Calculated properties

Formula  Symmetry  Case  Functional  Ionization potential (IP) [eV]
triclinic C3NH5Br  P-1  ultrathin sheet, 2 ML  HLE17  8.16